Simulation summary

WNiEuSrO$_{6}$ (space group F$\bar{4}$3m)
functional: HSE
calculated least direct gap: 1.91 eV
calculated band gap with spin-orbit coupling: 1.64 eV

ScMnRbTe$_{3}$ (space group Cmcm)
functional: r²SCAN
mean spins with what they induce (Mn): 4.86 μB

Zr4CuAl2 (space group I4mm)
functional: r²SCAN
field gradient Vzz (Cu): -1.24 ×10²¹ V/m²
field gradient's asymmetry (Cu): 0.00
quadrupole coupling size (Cu): 6.62 MHz
highest NQR line (Cu): 3.31 MHz

Zn$_{4}$Rh$_{2}$Ba$_{3}$ (space group C2/m)
functional: r²SCAN
mean Bader charge (Ba): 1.19 e
mean Bader charge (Rh): -1.18 e
mean Bader charge (Zn): -0.30 e

In$_{2}$CuAsS$_{2}$ (space group I$\bar{4}$m2)
functional: r²SCAN
field gradient Vzz (S): 6.31 ×10²¹ V/m²
field gradient's asymmetry (S): 0.82
quadrupole coupling size (S): 10.6 MHz
highest NQR line (S): 5.86 MHz

Rh$_{2}$Ni$_{2}$La$_{3}$Ge$_{4}$ (space group Immm)
functional: r²SCAN
resistivity times mean free path along worst axis: 28.0 ×10⁻¹⁶ Ω m²

CaYNi₂Ge₄ (calcium yttrium nickel germanide) (space group Amm2)
functional: r²SCAN
reflectance (450 nm): 41 %
reflectance (550 nm): 44 %
reflectance (633 nm): 43 %
reflectance (650 nm): 43 %

Ti$_{2}$PdSe$_{6}$ (space group C2/m)
functional: HSE
calculated band gap: 0.00 eV

Ba2ZnGe2 (space group C2/m)
functional: r²SCAN
resistivity times mean free path along worst axis: 99.0 ×10⁻¹⁶ Ω m²

Cr$_{6}$C$_{2}$N (space group P$\bar{3}$1m)
functional: r²SCAN
volume: 10.3 Å³ per atom

sodium niobate (space group Pmn2$_{1}$)
functional: r²SCAN
energy above hull: 0.0 meV/atom
cohesive energy: 5.94 eV/atom
density: 4.60 g/cm³
observed: NaNbO3 (orthorhombic, Pbcm): density 4.55 g/cm³

Rh$_{4}$Y$_{3}$Ge$_{4}$ (space group Immm)
functional: r²SCAN
unscreened plasma energy of free electrons: 3.12 eV
least unscreened plasma energy over polarisations: 2.28 eV
lowest plasmon: 16.94 eV
plasmonic quality −ε1/ε2 at 633 nm: 0.04
sunlight absorbed by an opaque piece: 46 %
daylight through a 10 nm film: 30 %